Simulation summary

one F atom on free-standing graphene with a four-atom hole (one C and its three neighbours) whose 6 rim atoms each carry one H by r2SCAN+rVV10 (remark: r2SCAN+rVV10 missed the one such barrier measured; only between two bound sites, not for getting free; leaving the opening costs more) => penetration barrier through the sheet from the landing site 0.71 eV, barrier to pass through the sheet from its deepest site 0.83 eV